Computed values

rSCAN gives Hf₂SrBaO₆ in P4/mmm, tetragonal (at the lattice parameters of BaSrTi₂O₆) a me* of 0.43 m₀.
DFT-r2SCAN gives Ba2SrHf3O9 in Cmmm a me* of 0.49 m₀.
rSCAN predicts that Al₂SrB₂S₇ in R32, rhombohedral has a me* of 0.96 m₀.
DFT (LDA) predicts that a sheet of GeBiInTe4 (+1% biaxial strain in its plane) has a me* of 0.24 m₀.
RPBE+D3 gives defect chalcopyrite Al₂CdTe₄ (+3% (001) biaxial strain) a me* of 0.24 m₀.
DFT-PBEsol predicts that Ga₂InN₃ in P3m1, trigonal has a me* of 0.07 m₀.
GLLB-SC gives AlInP₂ in P4̄m2, tetragonal a me* of 0.33 m₀.
DFT-PBEsol predicts that AlCuGeSe₄ in I4̄, tetragonal (-2% (100) biaxial strain) has a me* of 0.49 m₀.
DFT-PBEsol predicts that YSc2InN4 in R3m (-2.4% biaxial strain in the (0001) plane) has a me* of 0.37 m₀.
rSCAN predicts that KH2PO3S in Cm has a me* of 0.45 m₀.
DFT-PBE gives AlInSb₂ in P4̄m2, tetragonal (-0.5% uniaxial deformation along [100]) a me* of 0.03 m₀.
DFT-PBEsol gives MgZn2O3 in P3m1 (-2% uniaxial strain along [1-100]) a me* of 0.22 m₀.
DFT (LDA) gives La₂NAs in P3m1, trigonal a me* of 0.32 m₀.
WC predicts that HfPtS4 in P2/m has a me* of 0.43 m₀.
DFT (LDA) predicts that B2TaNbO8 in I-4m2 (+2% uniaxial strain along [110]) (remark: doubtful: the result may have an error that comes from the set-up or the analysis) has a me* of 3.40 m₀.
DFT-PBE gives barium tungstate (BaWO₄) in I4₁/a, tetragonal (external pressure of 6 GPa) a me* of 1.68 m₀.